Calculated properties

Compound & System & Functional & Remark & Result \\
\hline
Ru(dmbd)(CO) adsorbed on Ru(0001) & dmbd: 2,3-dimethylbutadiene & rev-vdW-DF2 & - & net adsorbate charge (Bader partitioning of the electron density) -0.43 e; adsorption-induced work function shift Δφ for a surface area of 1.02 nm² per adsorbate -0.80 eV; wavenumber of the stiffest harmonic adsorbate mode 3107 cm-1 \\
TiHBr3(ads) → TiBr3(ads) + H(ads) on Al-terminated γ-TiAl(110) & - & optB88-vdW//rev-vdW-DF2 & the same calculation in rev-vdW-DF2 missed its lab check & Ea from the adsorbed reactant 0.46 eV \\
one K atom on a substrate-free GaSe single layer with an isolated Se vacancy in the uppermost Se plane & - & HSE06+rVV10 on r²SCAN+rVV10 geometries & the same calculation in r2SCAN+rVV10 missed its lab check; may not be converged & transition-state energy for penetration relative to the free atom 1.34 eV; ΔETS for passing through the sheet (ref. adatom on pristine sheet) 2.36 eV \\
clean Ag(100) surface after uptake of 3.0 Br atoms/nm² & reaction Br(g) → Br(surface), 1.33 nm^2 surface supercell & rev-vdW-DF2//r²SCAN+rVV10 & r2SCAN+rVV10 missed its lab check & integral reaction energy at this coverage, averaged from zero coverage -2.99 eV \\